Computed values

We ran MACE-MPA-0 (machine-learned potential) on Rb$_{2}$TiWN$_{4}$ (I-4) (remark: doubtful: the cell is unstable against strain in DFT) and found that its c$_{44}$ is 3.29 GPa and its isotropic Poisson ratio (VRH) is 0.421.

We ran PBEsol on Hg$_{5}$CrNi$_{2}$O$_{8}$ (P4/mmm) (remark: doubtful: it relaxed to a cell whose proportions differ from the given one's by over 8%) and found that its c$_{44}$ is -65.68 GPa and its max. atomic spin moment m$_{s}$ is 2.328 μ_B.

We ran r2SCAN+rVV10 on TlAuSe (P4/nmm) and found that its c$_{44}$ is 5.43 GPa and its isotropic Poisson ratio (VRH) is 0.404.

We ran r2SCAN on Li2NbVS4 (P-6m2) (on the lattice of Li2NbVSe4) and found that its c$_{44}$ is 22.28 GPa, its isotropic Poisson ratio (VRH) is 0.167, its longitudinal acoustic velocity (polycrystalline average) is 5.218 km s⁻¹, its transverse elastic wave velocity in the polycrystal is 3.298 km s⁻¹ and its Debye temperature Θ$_{D}$ from the average sound velocity is 414.7 K.

We ran PET-MAD-S 1.6 (machine-learned potential) on KScSeTe (R3m) and found that its c$_{44}$ is 23.15 GPa, its isotropic Poisson ratio (VRH) is 0.219, its longitudinal acoustic velocity (polycrystalline average) is 3.687 km s⁻¹, its transverse elastic wave velocity in the polycrystal is 2.212 km s⁻¹ and its Debye temperature Θ$_{D}$ from the average sound velocity is 236.7 K.

When Co$_{2}$NiIn$_{3}$ (P4/mmm) is calculated with PET-OMat-S (machine-learned potential), the c$_{44}$ is 65.85 GPa, the isotropic Poisson ratio (VRH) is 0.350, the longitudinal acoustic velocity (polycrystalline average) is 4.221 km s⁻¹, the transverse elastic wave velocity in the polycrystal is 2.027 km s⁻¹ and the Debye temperature Θ$_{D}$ from the average sound velocity is 272.7 K.

When Y$_{3}$FeGa$_{5}$ (P-62m) is calculated with PBEsol, the c$_{44}$ is 81.37 GPa, the isotropic Poisson ratio (VRH) is 0.239, the longitudinal acoustic velocity (polycrystalline average) is 4.931 km s⁻¹, the transverse elastic wave velocity in the polycrystal is 2.886 km s⁻¹ and the Debye temperature Θ$_{D}$ from the average sound velocity is 358.6 K.

We ran EAM (force field) on Ti$_{3}$WCoAl$_{5}$ (P4mm) (remark: doubtful: it relaxed to a cell whose proportions differ from the given one's by over 8%) and found that its c$_{44}$ is 35.30 GPa, its isotropic Poisson ratio (VRH) is 0.346, its longitudinal acoustic velocity (polycrystalline average) is 4.946 km s⁻¹, its transverse elastic wave velocity in the polycrystal is 2.402 km s⁻¹ and its Debye temperature Θ$_{D}$ from the average sound velocity is 314.6 K.

When IrCo$_{3}$Al$_{4}$ (P4/mmm) is calculated with PET-OMat-S (machine-learned potential), the c$_{44}$ is 131.3 GPa, the isotropic Poisson ratio (VRH) is 0.259, the longitudinal acoustic velocity (polycrystalline average) is 6.359 km s⁻¹, the transverse elastic wave velocity in the polycrystal is 3.629 km s⁻¹ and the Debye temperature Θ$_{D}$ from the average sound velocity is 522.0 K.

We ran EAM (force field) on Ti$_{4}$NiAg (P4/mmm) and found that its c$_{44}$ is 61.99 GPa, its isotropic Poisson ratio (VRH) is 0.352, its longitudinal acoustic velocity (polycrystalline average) is 5.026 km s⁻¹, its transverse elastic wave velocity in the polycrystal is 2.399 km s⁻¹ and its Debye temperature Θ$_{D}$ from the average sound velocity is 314.6 K.

When Cs1 P3 Zn4 (R3̄m, no. 166) is calculated with MACE-MPA-0 (machine-learned potential), the c$_{44}$ is 19.53 GPa, the isotropic Poisson ratio (VRH) is 0.265, the longitudinal acoustic velocity (polycrystalline average) is 3.899 km s⁻¹, the transverse elastic wave velocity in the polycrystal is 2.204 km s⁻¹ and the Debye temperature Θ$_{D}$ from the average sound velocity is 259.7 K.

When Hg$_{2}$Zn$_{5}$Te$_{7}$ (I-4m2) is calculated with MACE-MPA-0+D3(BJ) (machine-learned potential), the c$_{44}$ is 25.55 GPa, the isotropic Poisson ratio (VRH) is 0.341, the longitudinal acoustic velocity (polycrystalline average) is 3.371 km s⁻¹, the transverse elastic wave velocity in the polycrystal is 1.656 km s⁻¹ and the Debye temperature Θ$_{D}$ from the average sound velocity is 177.4 K.

When WO$_{2}$ (Fm-3m) is calculated with r2SCAN, the c$_{44}$ is 86.07 GPa and the isotropic Poisson ratio (VRH) is 0.459.

We ran MACE-MPA-0 (machine-learned potential) on Ba$_{5}$Bi$_{2}$OTe (P4/mmm) and found that its c$_{44}$ is 12.33 GPa, its isotropic Poisson ratio (VRH) is 0.266, its longitudinal acoustic velocity (polycrystalline average) is 3.016 km s⁻¹, its transverse elastic wave velocity in the polycrystal is 1.704 km s⁻¹ and its Debye temperature Θ$_{D}$ from the average sound velocity is 164.4 K.

We ran PET-OMat-S (machine-learned potential) on CsRbPdC$_{2}$ (P3m1) and found that its c$_{44}$ is 3.91 GPa and its isotropic Poisson ratio (VRH) is 0.323.

We ran PBEsol on Ba2CdOsO6 (Fm-3m) and found that its c$_{44}$ is 46.94 GPa, its max. atomic spin moment m$_{s}$ is 0.948 μ_B, its isotropic Poisson ratio (VRH) is 0.325, its longitudinal acoustic velocity (polycrystalline average) is 5.098 km s⁻¹, its transverse elastic wave velocity in the polycrystal is 2.597 km s⁻¹ and its Debye temperature Θ$_{D}$ from the average sound velocity is 357.8 K.

We ran PET-OMat-S (machine-learned potential) on Sn7S5Se2 (R-3m) and found that its c$_{44}$ is 41.16 GPa, its isotropic Poisson ratio (VRH) is 0.303, its longitudinal acoustic velocity (polycrystalline average) is 4.010 km s⁻¹, its transverse elastic wave velocity in the polycrystal is 2.130 km s⁻¹ and its Debye temperature Θ$_{D}$ from the average sound velocity is 239.9 K.

When AmAs (R-3m) is calculated with r2SCAN (remark: not the ground state; doubtful), the c$_{44}$ is 52.28 GPa, the ω$_{max}$(Γ) of the simulation cell is 150.8 cm^-1, the isotropic Poisson ratio (VRH) is 0.254, the longitudinal acoustic velocity (polycrystalline average) is 3.314 km s⁻¹, the transverse elastic wave velocity in the polycrystal is 1.902 km s⁻¹ and the Debye temperature Θ$_{D}$ from the average sound velocity is 210.7 K.

We ran PET-OMat-S (machine-learned potential) on ZrHfN2 (P3m1) and found that its c$_{44}$ is 164.2 GPa, its isotropic Poisson ratio (VRH) is 0.268, its longitudinal acoustic velocity (polycrystalline average) is 6.362 km s⁻¹, its transverse elastic wave velocity in the polycrystal is 3.582 km s⁻¹ and its Debye temperature Θ$_{D}$ from the average sound velocity is 519.6 K.

We ran PET-OMat-S (machine-learned potential) on CoCuAl (P3m1) and found that its c$_{44}$ is 60.96 GPa, its isotropic Poisson ratio (VRH) is 0.313, its longitudinal acoustic velocity (polycrystalline average) is 5.557 km s⁻¹, its transverse elastic wave velocity in the polycrystal is 2.901 km s⁻¹ and its Debye temperature Θ$_{D}$ from the average sound velocity is 414.6 K.

When TiMoRu2 (P4/mmm) is calculated with PET-MAD-S 1.6 (machine-learned potential), the c$_{44}$ is 81.39 GPa, the isotropic Poisson ratio (VRH) is 0.333, the longitudinal acoustic velocity (polycrystalline average) is 5.430 km s⁻¹, the transverse elastic wave velocity in the polycrystal is 2.718 km s⁻¹ and the Debye temperature Θ$_{D}$ from the average sound velocity is 371.3 K.

When Pb$_{2}$CdS$_{3}$ (I4/mmm) is calculated with PBEsol, the c$_{44}$ is 10.49 GPa, the isotropic Poisson ratio (VRH) is 0.315, the longitudinal acoustic velocity (polycrystalline average) is 3.508 km s⁻¹, the transverse elastic wave velocity in the polycrystal is 1.824 km s⁻¹ and the Debye temperature Θ$_{D}$ from the average sound velocity is 210.7 K.

When HfTi$_{3}$WC$_{5}$ (R3m) is calculated with PET-OMat-S (machine-learned potential), the c$_{44}$ is 191.9 GPa, the isotropic Poisson ratio (VRH) is 0.223, the longitudinal acoustic velocity (polycrystalline average) is 7.567 km s⁻¹, the transverse elastic wave velocity in the polycrystal is 4.518 km s⁻¹ and the Debye temperature Θ$_{D}$ from the average sound velocity is 675.7 K.

When MnGe$_{4}$S$_{5}$ (I4) is calculated with PBEsol (remark: not the ground state), the c$_{44}$ is 18.49 GPa, the max. atomic spin moment m$_{s}$ is 4.224 μ_B, the isotropic Poisson ratio (VRH) is 0.231, the longitudinal acoustic velocity (polycrystalline average) is 4.822 km s⁻¹, the transverse elastic wave velocity in the polycrystal is 2.853 km s⁻¹ and the Debye temperature Θ$_{D}$ from the average sound velocity is 355.2 K.

We ran PBEsol on CdHg2ZnTe4 (R3m) and found that its c$_{44}$ is 13.56 GPa, its isotropic Poisson ratio (VRH) is 0.341, its longitudinal acoustic velocity (polycrystalline average) is 3.038 km s⁻¹, its transverse elastic wave velocity in the polycrystal is 1.491 km s⁻¹ and its Debye temperature Θ$_{D}$ from the average sound velocity is 155.7 K.

When Ag2FeCuAs2O8 (P-4) is calculated with PET-OMat-S (machine-learned potential) (remark: doubtful: it relaxed to a cell whose proportions differ from the given one's by over 8%), the c$_{44}$ is 15.35 GPa, the isotropic Poisson ratio (VRH) is 0.365, the longitudinal acoustic velocity (polycrystalline average) is 3.806 km s⁻¹, the transverse elastic wave velocity in the polycrystal is 1.757 km s⁻¹ and the Debye temperature Θ$_{D}$ from the average sound velocity is 237.9 K.

We ran r2SCAN on RbFeF$_{6}$ (R-3) and found that its c$_{44}$ is 4.89 GPa, its max. atomic spin moment m$_{s}$ is 2.508 μ_B, its isotropic Poisson ratio (VRH) is 0.282, its longitudinal acoustic velocity (polycrystalline average) is 2.957 km s⁻¹, its transverse elastic wave velocity in the polycrystal is 1.629 km s⁻¹ and its Debye temperature Θ$_{D}$ from the average sound velocity is 221.4 K.

When Bi2CF2 (P-3m1) is calculated with SevenNet-0 (machine-learned potential), the c$_{44}$ is 23.33 GPa, the isotropic Poisson ratio (VRH) is 0.255, the longitudinal acoustic velocity (polycrystalline average) is 2.698 km s⁻¹, the transverse elastic wave velocity in the polycrystal is 1.548 km s⁻¹ and the Debye temperature Θ$_{D}$ from the average sound velocity is 195.9 K.

When Nb$_{3}$V$_{3}$RhGa (R3) is calculated with PET-OMat-S (machine-learned potential), the c$_{44}$ is 73.34 GPa, the isotropic Poisson ratio (VRH) is 0.330, the longitudinal acoustic velocity (polycrystalline average) is 5.724 km s⁻¹, the transverse elastic wave velocity in the polycrystal is 2.884 km s⁻¹ and the Debye temperature Θ$_{D}$ from the average sound velocity is 385.3 K.

We ran MEAM (force field) on CrFeNi$_{6}$ (P4/mmm) and found that its c$_{44}$ is 108.0 GPa, its isotropic Poisson ratio (VRH) is 0.311, its longitudinal acoustic velocity (polycrystalline average) is 5.840 km s⁻¹, its transverse elastic wave velocity in the polycrystal is 3.056 km s⁻¹ and its Debye temperature Θ$_{D}$ from the average sound velocity is 455.3 K.

When Nb$_{7}$Ir (R-3m) is calculated with SevenNet-l3i5 (machine-learned potential), the c$_{44}$ is 30.28 GPa, the isotropic Poisson ratio (VRH) is 0.431, the longitudinal acoustic velocity (polycrystalline average) is 4.973 km s⁻¹, the transverse elastic wave velocity in the polycrystal is 1.736 km s⁻¹ and the Debye temperature Θ$_{D}$ from the average sound velocity is 224.2 K.

We ran PET-OMAD-S (machine-learned potential) on Ga$_{4}$As$_{3}$Sb (P-4m2) and found that its c$_{44}$ is 45.18 GPa, its isotropic Poisson ratio (VRH) is 0.249, its empirically estimated Vickers hardness is 5.245 GPa, its longitudinal acoustic velocity (polycrystalline average) is 4.393 km s⁻¹, its transverse elastic wave velocity in the polycrystal is 2.539 km s⁻¹ and its Debye temperature Θ$_{D}$ from the average sound velocity is 290.5 K.